First-principles data

When monoclinic SrScCuTe₃ (space group P2₁/m) is calculated with HSE, the calculated electronic band gap is 0.93 eV.